ordered Hf0.5Zr0.5Ge0.5Si0.5 (P4/mmm, No. 123) by MACE-MPA-0 (machine-learned potential) -> single-crystal elastic constant C44 32.12 GPa, ν_VRH 0.271, longitudinal wave velocity of the polycrystalline aggregate 4.894 km/s, transverse elastic wave velocity in the polycrystal 2.743 km/s, Debye temperature from elastic wave velocities 336.6 K
zinc oxide ZnO (Cmc21, No. 36) by PET-OMAD-S (machine-learned potential) -> single-crystal elastic constant C44 33.55 GPa, ν_VRH 0.377, longitudinal wave velocity of the polycrystalline aggregate 5.820 km/s, transverse elastic wave velocity in the polycrystal 2.590 km/s, Debye temperature from elastic wave velocities 382.1 K; vs experiment: ZnO (P63mc): Poisson's ratio = 0.358 (single crystal), Debye temperature = 416 K; ZnO (hexagonal, point group 6mm, P63mc): longitudinal speed of sound = 6.4 km/s (single crystal, extensional mode); ZnO (wurtzite, P63mc): transverse speed of sound = 2.857 km/s (single crystal, 298 K, Hill average from single-crystal constants, ultrasonic pulse)
WC-type WN by PET-OMAD-S (machine-learned potential) -> single-crystal elastic constant C44 79.69 GPa, ν_VRH 0.351, longitudinal wave velocity of the polycrystalline aggregate 5.655 km/s, transverse elastic wave velocity in the polycrystal 2.708 km/s, Debye temperature from elastic wave velocities 419.3 K
CuAlTe2 (I-42d) by DFT (PBEsol) -> single-crystal elastic constant C44 34.13 GPa, frequency of the highest optical mode at Γ in the computed cell 315.4 cm^-1, ν_VRH 0.308, longitudinal wave velocity of the polycrystalline aggregate 4.142 km/s, transverse elastic wave velocity in the polycrystal 2.180 km/s, Debye temperature from elastic wave velocities 242.2 K; vs experiment: Debye temperature = 303 K (chalcopyrite)